Calculations on monoclinic BaBiO3 (space group #12) ((100)-plane biaxial strain: +3%, cell clamped out of plane) with r2SCAN+D4 yield a strain-induced change in total energy of 25.07 meV atom⁻¹ and a mean in-plane stress σ∥ (positive = tensile) of 7.814 GPa.